perturbation theory (r²SCAN) predicts that delafossite CuGaO2 (R-3m) has an electronic contribution to the dielectric constant as entered in AMSET of 5.5.
DD-r²SCANH with spin-orbit coupling gives tetragonal InTe2Tl (#140) a calculated bandgap of 1.19 eV. When it is measured, the band gap is 0.86 eV (indirect).
r2SCAN predicts that AlCuZr4 (#97) has a current spin polarisation (positive for majority spin) of 0.00 %, a smallest principal plasma frequency of 2.12 eV, a max. eigenvalue of the ω_p tensor of 2.41 eV, a resistivity × mean free path (ρλ) of 27.2 10⁻¹⁶ Ω m², a minimum ρλ over the transport axes of 27.0 10⁻¹⁶ Ω m² and a (ρλ)_max (worst axis) of 27.7 10⁻¹⁶ Ω m².
r²SCAN+rVV10 predicts that Ir2Sc3 (#164) has a cell volume per atom of 19.3 Å³/atom.
r²SCAN+rVV10 gives BeMgTe2(102) (#122) an ionization potential of 5.76 eV.
r2SCAN gives F5Tl2V (#123) a cell volume per atom of 19.0 Å³/atom.
PBEsol+U predicts that CaNb3O6 (Immm) (remark: relaxed again into space group Imm2) has a high-frequency dielectric constant of 11.46 and a lowest optical phonon frequency of 116 cm^-1.
r2SCAN predicts that the (201) surface of Sr3CdO4 (Cmmm) has an ionization potential of 3.96 eV.
G0W0 from r²SCAN gives B1 ScSe a hot-electron lifetime at 2 eV (G0W0) of 1.88 fs, an electron IMFP at 2 eV (G0W0) of 0.6 nm, an electron IMFP at 5 eV (G0W0) of 0.5 nm, a hot-hole lifetime at 2 eV (G0W0) of 2.1 fs and an inelastic mean free path (IMFP) of 2 eV holes from G₀W₀ of 1.1 nm.
a fit to the RPA's screening (on r²SCAN's bands) gives Pb2CrO5 (C2/m) a screening parameter of 1.28 Å⁻¹.
r2SCAN gives the (0001) surface of Sr3Rh(CN)3 (P63/m) a surface energy of 0.67 J/m2.
r2SCAN predicts that C2LaNi (#38) has a r2SCAN electron-phonon resistivity at 300 K in the lowest-resistivity direction, including any SOC correction of 59.50 μΩ cm.